DFT results

formula & symmetry & system & functional & result \\
\hline
tantalum niobium carbide Ta2NbC3 & C2/m & - & r2SCAN & density of states within about 0.4 eV of the Fermi level 0.303 states/eV per atom \\
titanium niobium boride TiNbB4 & P-3m1 & - & r2SCAN & density of states within about 0.4 eV of the Fermi level 0.248 states/eV per atom \\
Zr4Nb2CN5 & P2/m & two dopants in close proximity & PBEsol & density of states within about 0.4 eV of the Fermi level 0.335 states/eV per atom \\
Y2BNBr2 & - & C_N in a sheet, on 1 of 4 sublattice sites & PW91 & density of states within about 0.4 eV of the Fermi level 0.270 states/eV per atom \\
AlB2-type ZrB2 & - & neutral Va_B, 24-atom host supercell & PBE & density of states within about 0.4 eV of the Fermi level 0.266 states/eV per atom \\
indium telluride In4Te3 & R-3m & neutral Va_In (next to 3 In and 3 Te), 28-atom host supercell & r²SCAN+D4 & density of states within about 0.4 eV of the Fermi level 0.405 states/eV per atom \\
manganese boride MnB2 & P6/mmm & neutral Va_Mn, 24-atom host supercell & PBEsol & density of states within about 0.4 eV of the Fermi level 0.323 states/eV per atom; spin polarisation near the Fermi level 18.51 %; net spin moment of the cell 3.651 μB; largest spin moment on one atom 2.204 μB \\
tantalum tungsten nitride TaW2N3 & Amm2 & C_N (next to 6 W), (100) biaxial strain ε = -1.5% ({0001} in hexagonal indices), 16.7% C substitution & TPSS & density of states within about 0.4 eV of the Fermi level 0.340 states/eV per atom \\
La-Y-Al compound LaYAl6 & P-6m2 & neutral Al_i, 48-atom host supercell & r2SCAN & density of states within about 0.4 eV of the Fermi level 0.281 states/eV per atom \\
lanthanum boride LaB6 & Pm-3m & neutral La_i, 28-atom host supercell & r2SCAN & density of states within about 0.4 eV of the Fermi level 0.209 states/eV per atom \\
MnP-type PtSi & - & - & optB88-vdW & density of states within about 0.4 eV of the Fermi level 0.258 states/eV per atom \\
LaFeSi & P4/nmm & - & PBEsol & density of states within about 0.4 eV of the Fermi level 0.906 states/eV per atom \\
Al-Os compound Al13Os4 & C2/m & Cd_Al (site 1 of 7), doped with 7.69% cadmium & WC & density of states within about 0.4 eV of the Fermi level 0.273 states/eV per atom \\
beta-V2N & P-31m & neutral N vacancy (site 1 of 2), 27-atom cell & PBEsol & density of states within about 0.4 eV of the Fermi level 0.668 states/eV per atom \\
MoSi4C5 & R3m & neutral C_Si (site 4 of 4), 40-atom host supercell & LDA & density of states within about 0.4 eV of the Fermi level 0.197 states/eV per atom \\
tungsten titanium molybdenum telluride WTiMo2Te8 & Cm & - & rev-vdW-DF2 & density of states within about 0.4 eV of the Fermi level 0.398 states/eV per atom \\